Computed values

Compound  Space group  System  Functional  Remark  Result
Cu  Fm-3m, cubic  P atom adsorption on the (111) surface, unreconstructed, with the A step (close-packed, with a square microfacet), on the vicinal (557) surface with terraces 12.4 Å wide, one P per 7.6 Å of step, with P at the step, bonded to 2 Cu of the step's foot, 2 Cu of the step's edge and 1 Cu of the terrace  DFT (PBEsol)  converged only to about 0.04 eV  change in the work function from the clean surface's 0.14 eV
Mo  Im-3m, cubic  magnesium as a solute on the (110) face, unreconstructed, with the step along [1-11], on the vicinal (5 4 -1) surface with terraces 11.5 Å wide, one Mg per 8.1 Å of step, with Mg in place of a step-edge Mo atom  DFT (PBEsol)  converged only to about 0.04 eV  change in the work function from the clean surface's -0.15 eV
Ru  P63/mmc, hexagonal  B atom adsorption on the (0001) surface, unreconstructed, with the B step (close-packed, with a triangular microfacet), on the vicinal (01-19) surface with terraces 10.5 Å wide on average, between A and B steps in turn, one B per 8.1 Å of step, with B at the step, in an hcp hollow, bonded to 1 Ru of the step's foot and 2 Ru of the terrace  DFT (PBEsol)  converged only to about 0.04 eV  change in the work function from the clean surface's 0.06 eV
NTi  Fm-3m, cubic  F atom adsorption on the (100) surface, unreconstructed, with the step along [010], on the vicinal (501) surface with terraces 10.5 Å wide, one F per 8.4 Å of step, with F in the terrace's middle, bonded to 1 Ti of the terrace  DFT (PBEsol)  converged only to about 0.04 eV  change in the work function from the clean surface's 0.69 eV
AlNi  Pm-3m, cubic  Cl atom adsorption on the (110) surface, unreconstructed, with the step along [1-11], on the vicinal (5 4 -1) surface with terraces 10.5 Å wide, one Cl per 9.9 Å of step, with Cl at the step, bonded to 1 Al of the step's edge and 1 Ni of the step's edge  DFT (PBEsol)  converged only to about 0.04 eV  change in the work function from the clean surface's (the lower of its 2 distinct values) 0.10 eV; change in the work function from the clean surface's (the higher of its 2 distinct values) 0.14 eV
Al  Fm-3m, cubic  copper as a solute on the (111) face, unreconstructed, with the B step (close-packed, with a triangular microfacet), on the vicinal (332) surface with terraces 13.1 Å wide, one Cu per 8.5 Å of step, with Cu attached to the step as an adatom  DFT (PBEsol)  converged only to about 0.04 eV  change in the work function from the clean surface's 0.06 eV
Rh  Fm-3m  solute Si on the (111) surface, unreconstructed, with the B step (close-packed, with a triangular microfacet), on the vicinal (332) surface with terraces 12.3 Å wide, one Si per 8.0 Å of step, with Si in place of a top-layer Rh atom at the step's foot  DFT (PBEsol)  converged only to about 0.04 eV  change in the work function from the clean surface's 0.05 eV